compound  space group  theory  mean interband ε2 from 800 to 2500 nm
PdGe2  Pnnm  DFT-r2SCAN  25
tetragonal RuNiHf$_{2}$  P4/mmm  DFT-r2SCAN  35